DFT results

[r2SCAN+rVV10] C10H11BrN3O3Re (space group P-1, No. 2): electron effective mass m* along a direction tilted 20° from the reciprocal axis a* = 2.7 m_0, effective mass of electrons at an angle of 4° to the crystallographic b axis = 6.2 m_0
[r2SCAN+rVV10] Sc2OI3 (space group C2/m, No. 12): electron effective mass m_e* at 4° from c = 1.2 m_0, electron mass parallel to the b-axis = 1.4 m_0, electron effective mass m* along a direction tilted 4° from the reciprocal axis a* = 4.0 m_0
[r2SCAN+U+rVV10] RbTiCl4 (space group C2/c, No. 15): electron effective mass m_e* at 2° from c = 2.2 m_0, electron mass parallel to the b-axis = 13 m_0, electron effective mass m* along a direction tilted 2° from the reciprocal axis a* = 24 m_0
[DFT (r2SCAN)] SrHg4F10 (space group I4/m, No. 87): in-plane (ab) electron effective mass = 0.41 m_0, electron effective mass m_e* along the c direction = 0.40 m_0
[DFT (r2SCAN)] Cd2(HF2)(PF6)F2 (space group P-1): m_e* (4° from [100]) = 0.47 m_0, effective mass of electrons (26° from the normal to the a–c plane) = 0.55 m_0, conduction-band effective mass at 9° from [01−1] = 0.65 m_0
[r2SCAN+U] InCrF5 (space group Immm, No. 71): electron effective mass m_e* along the a direction = 0.70 m_0, electron mass parallel to the b-axis = 0.75 m_0, electron effective mass m_e* along the c direction = 1.3 m_0
[DFT (r2SCAN)] Li8TiO6 (space group P6_3cm, No. 185): in-plane (ab) electron effective mass = 16 m_0, electron effective mass m_e* along the c direction = 8.9 m_0
[r2SCAN+rVV10] Ba3SiBr2 (space group C2/m, No. 12): m_e* (6° from [100]) = 0.38 m_0, electron effective mass at 6° from the normal to the ab plane = 0.41 m_0, electron mass parallel to the b-axis = 0.43 m_0
[r2SCAN+rVV10] TiP2Se6 (space group Fdd2): electron effective mass m_e* along the c direction = 1.5 m_0, electron mass parallel to the b-axis = 4.9 m_0, electron effective mass m_e* along the a direction = 7.3 m_0
[r2SCAN+rVV10] C7H3N4I (space group P21): m_e* (7° from [100]) = 4.6 m_0, electron effective mass at 7° from the normal to the ab plane = 12 m_0, electron mass parallel to the b-axis = 17 m_0
[r2SCAN+rVV10] PrH2Cl (space group R-3m, No. 166): in-plane (ab) electron effective mass = 0.87 m_0, electron effective mass m_e* along the c direction = 5.0 m_0
[r2SCAN+rVV10] KBa2NpS5 (space group Immm, No. 71): electron effective mass m_e* along the a direction = 1.1 m_0, electron effective mass m_e* along the c direction = 34 m_0
[DFT (r2SCAN)] PdSiF6 (space group R-3, No. 148): in-plane (ab) electron effective mass = 23 m_0, electron effective mass m_e* along the c direction = 9.5 m_0
[r2SCAN+rVV10] KSbI4 (space group C2/m, No. 12): electron mass parallel to the b-axis = 0.25 m_0, conduction-band effective mass at 3° from [10−1] = 8.0 m_0, conduction-band effective mass at 24° from [101] = 14 m_0
[r2SCAN+rVV10] ordered LiGa0.5Al0.5Te2 (space group I-4, No. 82): in-plane (ab) electron effective mass = 0.61 m_0, electron effective mass m_e* along the c direction = 0.46 m_0
[r2SCAN+rVV10] InSiSe3 (space group P-31m): in-plane (ab) electron effective mass = 0.15 m_0, electron effective mass m_e* along the c direction = 0.19 m_0
[r2SCAN+U+rVV10] Cs3Mn2Cl7 (space group I4/mmm, No. 139): in-plane (ab) electron effective mass = 0.88 m_0, electron effective mass m_e* along the c direction = 12 m_0
[r2SCAN+rVV10] Pb4AtBr7 (space group P3m1, No. 156): in-plane (ab) electron effective mass = 0.35 m_0
[DFT (r2SCAN)] LiVO2Cl2 (space group P2_1, No. 4): electron mass parallel to the b-axis = 1.2 m_0, m_e* (3° from [100]) = 3.9 m_0
[DFT (r2SCAN)] Y5As2O10Cl (space group C2/m, No. 12): electron effective mass at 5° from the normal to the ab plane = 0.94 m_0, electron mass parallel to the b-axis = 1.4 m_0, m_e* (5° from [100]) = 4.8 m_0
[r2SCAN+rVV10] C17H20O3 (space group P-1, No. 2): electron effective mass along [1−10] = 11 m_0, m_e* (22° from [100]) = 28 m_0
[DFT (r2SCAN)] tristrontium tungstate (space group R-3, No. 148): in-plane (ab) electron effective mass = 1.6 m_0, electron effective mass m_e* along the c direction = 1.8 m_0
[r2SCAN+U+rVV10] NiSb2F8·6H2O (space group P21/c): electron effective mass m* along a direction tilted 19° from the reciprocal axis a* = 11 m_0, electron effective mass m_e* at 19° from c = 30 m_0
[DFT (r2SCAN)] K3Pr2HoO6 (space group C2/m): conduction-band effective mass at 5° from [101] = 0.68 m_0, electron mass parallel to the b-axis = 0.73 m_0, conduction-band effective mass at 8° from [10−1] = 0.79 m_0